Calculated properties

r2SCAN+rVV10 predicts that an F atom (bonded to Si; the higher in binding energy of 2 such) of intact adsorbed SiF4 on bare (0001)-oriented β-Si3N4 surface (adsorbed at an areal density of 0.67/nm²) (remark: the surface is metastable, as it has a lower form; partly dissociated, with a bond stretched by over 18%; at best metastable, as a reacted form is lower) has a r(F-Si) of 1.56 angstrom and a height relative to the topmost heavy atom of the surface before adsorption of 2.6 angstrom.
r2SCAN+rVV10 gives an F atom (in F3Si; bonded to Si; one of 2 alike) of reacted SiF4 (split into F3Si (on Ga and O) and F (on Ga)) on bare (010)-oriented β-Ga2O3 surface (adsorbed at an areal density of 0.73/nm²) (remark: the surface is metastable, as it has a lower form; other products may be lower) a r(F-Si) of 1.56 angstrom and a height relative to the topmost heavy atom of the surface before adsorption of 3.1 angstrom.
r2SCAN+rVV10 gives an F atom (in F2Si; bonded to Si; one of 2 alike) of reacted SiF2 (turned into F2HOSi (with OH from the slab, on Si)) on Si(100)-(2×1), with one OH and one H on each dimer, and every OH on the same side of the row (coverage 0.85 per nm²) (remark: the surface is metastable, as it has a lower form; other products may be lower) a r(F-Si) of 1.59 angstrom and a height relative to the topmost heavy atom of the surface before adsorption of 0.6 angstrom.